DFT results

| Formula | Symmetry | System | Theory | Remark | Result |
|---|---|---|---|---|---|
| PdCo3 | P-6m2 | - | GGA-PBEsol | - | volume 11.6 Å³ per atom |
| HfPtGe2 | Pmn21 | (100) surface, film thickness 7.6 Å | optB86b-vdW | doubtful: it includes the strain energy of another functional's geometry | surface energy 1.60 J/m² |
| NiAs-type SnCu | P63/mmc | (11-20) surface, 8.2 Å film | GGA-PBE | - | calculated band gap 0.00 eV |
| Ga2Al2GeO8 | C2/m | - | r²SCAN | - | lattice constant a 11.92 Å; lattice constant b 2.943 Å; lattice constant c 9.283 Å; density 4.910 g/cm³; mean distance to the nearest neighbour 1.840 Å; β of the conventional cell 125.1 ° |
| TaSbV2O10 | P4 | neutral antisite Sb on the vanadium sublattice (Sb_V), 28 atoms per supercell | GGA-PBEsol | - | mean outward shift of the defect site's first shell of neighbours 0.170 Å; largest shift of a host atom 0.278 Å |
| Hf2Mn | Fd-3m | Mg incorporated on the Mn sublattice (MgMn), 1 in every 8 substituted | GGA-PBE | - | density of states within about 0.4 eV of the Fermi level 0.960 states/eV per atom |
| NbW | Pm-3m | - | WC | - | calculated band gap 0.00 eV |
| TaMo2 | Fmmm | (100) surface, film thickness 4.8 Å | GGA-PBEsol | - | work function 4.08 eV |
| Pb4Se3S | Pm-3m | - | MACE-MPA-0 (machine-learned potential) | doubtful: the cell and its end members may not have kept one structure | energy of mixing from PbS and PbSe in the Fm-3m structure 4.735 meV/atom |
| BaHCl | - | (100) slab, roughly 9 angstroms thick | RPBE | - | electron affinity 1.05 eV |
| Y2Sc2InN5 | I4/mmm | (110) surface, 9.5 Å film | GGA-PBE | - | mean distance to the nearest neighbour 2.253 Å; distance between the film's outermost nuclei 7.224 Å; shortest distance between two atoms 2.164 Å |
| GeCrTe3 | - | 2D form | HSE | - | electron affinity 4.19 eV |